Calculated properties

Calculations on YAgF4 in I41/amd with r2SCAN yield an average QTAIM charge of Ag of 0.81 e, an average QTAIM charge of Y of 2.42 e and an average QTAIM charge of F of -0.81 e.
Calculations on N2H8ReBr6 in Fm-3m with r²SCAN+rVV10 yield an average QTAIM charge of N of -1.13 e, an average QTAIM charge of H of 0.49 e, an average QTAIM charge of Re of 1.49 e and an average QTAIM charge of Br of -0.52 e.
With r2SCAN, we obtain for AlHf3B4 in Pmmm an average QTAIM charge of Hf of 1.47 e, an average QTAIM charge of Al of 0.19 e and an average QTAIM charge of B of -1.15 e.
Calculations on In5Pd3Y2 in Cmc21 with r2SCAN yield an average QTAIM charge of Y of 1.67 e, an average QTAIM charge of Pd of -1.18 e and an average QTAIM charge of In of 0.04 e.
With r²SCAN+U+rVV10, we obtain for Mn2CeI8 in C2/m an average QTAIM charge of Ce of 1.85 e, an average QTAIM charge of Mn of 1.16 e and an average QTAIM charge of I of -0.52 e.
Calculations on Rh7Lu4Ge6 in Im-3m with r2SCAN yield an average QTAIM charge of Lu of 1.73 e, an average QTAIM charge of Rh of -0.78 e and an average QTAIM charge of Ge of -0.25 e.
Calculations on SrRu2Ga2C in P4/mmm with r2SCAN yield an average QTAIM charge of Sr of 1.34 e, an average QTAIM charge of Ru of -0.13 e, an average QTAIM charge of Ga of -0.06 e and an average QTAIM charge of C of -0.96 e.
Calculations on AlSrRbF6 in Imma with r2SCAN yield an average QTAIM charge of Rb of 0.93 e, an average QTAIM charge of Sr of 1.72 e, an average QTAIM charge of Al of 2.64 e and an average QTAIM charge of F of -0.88 e.
With r²SCAN+rVV10, we obtain for CuCa3 in Cmcm an average QTAIM charge of Ca of 1.04 e and an average QTAIM charge of Cu of -3.11 e.
Calculations on Ru6Ta5Sc in Cmmm with r2SCAN yield an average QTAIM charge of Sc of 1.54 e, an average QTAIM charge of Ta of 1.18 e and an average QTAIM charge of Ru of -1.24 e.
Calculations on C14H26N2O10 in P1 with r²SCAN+rVV10 yield an average QTAIM charge of C of 0.67 e, an average QTAIM charge of H of 0.20 e, an average QTAIM charge of O of -1.25 e and an average QTAIM charge of N of -1.11 e.
With r²SCAN+rVV10, we obtain for C5H5BF3NO in P-1 an average QTAIM charge of C of 0.34 e, an average QTAIM charge of H of 0.21 e, an average QTAIM charge of B of 2.50 e, an average QTAIM charge of O of -1.32 e, an average QTAIM charge of N of -1.33 e and an average QTAIM charge of F of -0.86 e.
With r2SCAN, we obtain for Hf2TiBi2 in Cmc21 an average QTAIM charge of Hf of 0.80 e, an average QTAIM charge of Ti of 0.78 e and an average QTAIM charge of Bi of -1.19 e.
With r²SCAN+U, we obtain for Cu3In2(PO4)4 in P21/c an average QTAIM charge of Cu of 1.32 e, an average QTAIM charge of In of 2.13 e, an average QTAIM charge of P of 3.87 e and an average QTAIM charge of O of -1.48 e.
Calculations on GaAl3N4 in P-43m with r2SCAN yield an average QTAIM charge of Ga of 1.62 e, an average QTAIM charge of Al of 2.48 e and an average QTAIM charge of N of -2.26 e.
Calculations on Zr4C2Se in R-3m with r2SCAN yield an average QTAIM charge of Zr of 1.44 e, an average QTAIM charge of C of -2.23 e and an average QTAIM charge of Se of -1.27 e.